DFT results

rVV10 run on tetragonal V3Se2 (vanadium selenide) (space group I4/mmm, no. 139) finished: lowest optical phonon at the zone centre (negative if imaginary) = 63.54 cm⁻¹
PBEsol run on cubic Cs2ZnSnCl6 (cesium zinc tin chloride) (space group Fm-3m, no. 225) finished: lowest optical phonon at the zone centre (negative if imaginary) = 34.40 cm⁻¹
r2SCAN run on rhombohedral Y3ScO6 (yttrium scandium oxide) (space group R-3, no. 148), [11-20] axis strained uniaxially by -2% finished: lowest optical phonon at the zone centre (negative if imaginary) = 107.4 cm⁻¹, mean electronic relative permittivity = 3.859, long-wavelength refractive index (mean over directions) = 1.964
PET-OMat-S+D3(BJ) (machine-learned potential) run on CuPt-ordered In0.5Al0.5P, (0001) in-plane biaxial strain of -3% finished: lowest optical phonon at the zone centre (negative if imaginary) = 62.29 cm⁻¹, mean lattice thermal conductivity at 300 K = 31.21 W/(m K), lattice thermal conductivity across the c axis at 300 K = 33.27 W/(m K), lattice thermal conductivity along the c axis at 300 K = 27.09 W/(m K), mean lattice thermal conductivity at 300 K with a single isotope of each element = 31.30 W/(m K)
PBEsol run on trigonal ClO6PtRb (space group P312, no. 149) finished: lowest optical phonon at the zone centre (negative if imaginary) = 65.35 cm⁻¹, mean electronic relative permittivity = 4.983, long-wavelength refractive index (mean over directions) = 2.232, birefringence (extraordinary less ordinary index) = -0.849
HSE06 run on cubic intermetallic Zr2MoCu (space group Fm-3m, no. 225) finished: lowest optical phonon at the zone centre (negative if imaginary) = 151.8 cm⁻¹
r2SCAN run on monoclinic Cd3GaIn2Sr2Zn2 (space group C2, no. 5) finished: lowest optical phonon at the zone centre (negative if imaginary) = 42.12 cm⁻¹
r2SCAN run on rhombohedral ordered NaMg0.5Hg0.5F3 (space group R3, no. 146), [1-100] axis strained uniaxially by +1% finished: lowest optical phonon at the zone centre (negative if imaginary) = 104.1 cm⁻¹, mean electronic relative permittivity = 2.213, long-wavelength refractive index (mean over directions) = 1.488
HSE12 run on orthorhombic BaNi2Si (barium nickel silicide) (space group Pmmn, no. 59) finished: lowest optical phonon at the zone centre (negative if imaginary) = 49.11 cm⁻¹
r2SCAN run on cubic intermetallic Mn2CoSn (space group F-43m, no. 216), (111) in-plane biaxial strain of +2% finished: lowest optical phonon at the zone centre (negative if imaginary) = 120.2 cm⁻¹
SevenNet-0 (machine-learned potential) run on cubic TiPd3Si8 (titanium palladium silicide) (space group Pm-3m, no. 221), with the lattice vectors of NiPd3Si8 finished: lowest optical phonon at the zone centre (negative if imaginary) = -79.69 cm⁻¹
HSE06 run on orthorhombic ordered Ti0.5Hf0.5Ga0.5Al0.5 (space group Pmmm, no. 47), with the lattice vectors of TiNbGaAl finished: lowest optical phonon at the zone centre (negative if imaginary) = 164.6 cm⁻¹